Calculated properties

At the HSE06 level, monoclinic Ni-Ag-Cu-Ir compound NiAg₂Cu₂Ir₂ (Cm) shows a volume of 13.9 Å³/atom.
At the HSE06 level, an ultrathin sheet of Mo₂Te₃Se (remark: doubtful) shows an electron affinity of 3.49 eV.
According to PBEsol, the orthorhombic Co-Cu-In-Bi compound CoCuInBi (110) surface (Pmc2₁) (16.1 Å slab) has a surface energy of 0.87 J/m2.
At the PBEsol level, Hf_Zr in C15 ZrMo₂ (Fd3̄m) (on 1 of 8 sublattice sites) shows a density of states within about 0.4 eV of the Fermi level of 0.621 states/eV per atom.